Calculated properties

r²SCAN gives URuSi (Pnma) (spin-unpolarized) an incompressibility of 192 GPa.
HSE gives PrMgIrSn (F-43m) (remark: 4f levels left out) a calculated smallest direct band-gap energy E$_g$,dir of 1.10 eV.
r²SCAN gives NaWSbO$_6$ (Pc) a formation energy of -1.98 eV/atom.
GGA-PBEsol predicts that RuReO$_4$ (Pc) has a formation energy of -1.35 eV/atom.
r²SCAN+rVV10 predicts that Rb$_2$MgCl$_2$F$_2$ (I4/mmm) has a ρ$_{calc}$ of 3.46 g/cm³, a formation energy with respect to competing phases of 113 meV per atom and an E$_{coh}$ of 3.98 eV/atom.
r²SCAN gives CsIr$_2$As$_2$ (I4/mmm) a cell volume per atom of 24.1 Å³/atom.
r²SCAN+U predicts that Mg2NiO2(BO3) (Pbam) has a calculated electronic band gap of 0.76 eV.
r²SCAN+rVV10 predicts that Nb$_2$S (P4/nmm) has a cell volume per atom of 17.2 Å³/atom.
GGA-PBE gives Ta$_2$V$_3$Al$_{15}$ (I4/mmm) a ρ$_{calc}$ of 5.01 g/cm³, a formation energy with respect to competing phases of 4 meV per atom, an E$_{coh}$ of 4.49 eV/atom and a N(E$_F$) of 0.20 per eV per atom.
r²SCAN predicts that CaSO$_4$ (I4$_1$/a) has a total magnetic moment per atom of 0.00 μB per atom.
r²SCAN+U gives Co2Sc3F15 (Pm) a calculated smallest direct band-gap energy E$_g$,dir of 2.26 eV.
HSEsol predicts that KAgTe (P6$_3$/mmc) has a cell volume per atom of 31.0 Å³/atom.
PBE linear response, mean field gives YCo5 (P6/mmm) (transition: Curie) a Curie temperature T$_C$ in the mean-field approximation (linear-response method) of 1467 K.
r²SCAN gives Bi2VO5 (Cmc21) (remark: the magnetic order is undecided) a maximum on-site magnetic moment of 0.74 μB, a J$_s$ of 0.10 T and an energy gain of the FM state over the most stable alternative spin configuration of 0.0 meV per magnetic atom.
r²SCAN+rVV10 predicts that Tl2Cu2HfTe4 (P42/mcm) has a shear modulus G of 13 GPa and a Young's modulus of 35 GPa.
r²SCAN+U predicts that V2F5 (P21/c) has a total magnetic moment per atom of 0.71 μB per atom.
HSE06+D3 gives ZrS$_2$ (P-3m1) a calculated smallest direct band-gap energy E$_g$,dir of 2.20 eV and a ρ$_{calc}$ of 4.01 g/cm³. As measured, it has a density of 3.87 g/cm³ (hexagonal).
GGA-PBE predicts that Cs₂ThBr₆ (Fm3̄m, No. 225) has a cell volume per atom of 43.2 Å³/atom.
HSE predicts that Pb$_2$MgF$_6$ (C2/c) has a total magnetic moment per atom of 0.00 μB per atom.
r²SCAN predicts that Gd2MgTe4 (P-3m1) has a ρ$_{calc}$ of 5.59 g/cm³, a formation energy with respect to competing phases of 47 meV per atom and an E$_{coh}$ of 4.13 eV/atom.
HSE predicts that Tl$_2$CdZrSe$_4$ (I-42m) has a calculated smallest direct band-gap energy E$_g$,dir of 1.93 eV.
HSEsol predicts that TlCu$_3$S$_2$ (P-3m1) has a calculated electronic band gap of 1.64 eV.
r²SCAN gives Fe$_4$AsSe$_7$ (R3) a formation energy of -0.23 eV/atom.
r²SCAN gives K$_4$Ti$_3$O$_8$ (R-3m) a ρ$_{calc}$ of 2.61 g/cm³, a formation energy with respect to competing phases of 50 meV per atom and an E$_{coh}$ of 5.44 eV/atom.
r²SCAN+U+rVV10 predicts that Mn$_3$F$_8$ (P2$_1$/c) has a formation energy of -2.79 eV/atom.
GGA-PBE gives Pr$_4$Be$_3$Si$_3$B$_6$ (Amm2) (remark: 4f moments left out) a total magnetic moment per atom of 0.00 μB per atom.
r²SCAN gives Ti2IrAu (I4/mmm) (no spin) a formation energy of -0.61 eV/atom.
r²SCAN gives KAgS (P63/mmc) a ρ$_{calc}$ of 4.00 g/cm³, a formation energy with respect to competing phases of 14 meV per atom and an E$_{coh}$ of 3.02 eV/atom.
r²SCAN gives RbV(AsO$_4$)$_2$ (C2/m) a cell volume per atom of 15.4 Å³/atom.
r²SCAN gives Cs$_2$WSe$_4$ (I4$_1$/a) a formation energy of -1.00 eV/atom.
r²SCAN gives Hg4CdSeS4 (C2) a total magnetic moment per atom of 0.00 μB per atom.
r²SCAN+rVV10 predicts that AcPtSb (P213) has an incompressibility of 82 GPa.